Calculated properties

Compound, System, Method, Remark, ¹¹⁵In C_Q [MHz]
low-density a-InGaZnO4 (ρ = 5.24 g/cm³), "In atom (bonded to 6 O; 3.37 Å from the defect) at interstitial H (charge -1; as a hydroxyl; nearest metals Zn at 2.5 Å, In at 2.7 Å, In at 2.9 Å, Zn at 3.0 Å and In at 3.4 Å)", LAK on r²SCAN geometries, "such values missed their lab check, which had only other elements; a learned potential made the glass; the structure isn't a minimum in HSE06; it may ionize in a larger cell; metals trap two of the electrons, and in HSE06 such forms are almost never as stable as charge +1", 232